Calculations on Al3 Ga2 N6 Y1 [P3m1, #156] (+1% biaxial strain in the (11-20) plane) with DFT (PBE) yield an effective mass of electrons of 0.23 m0.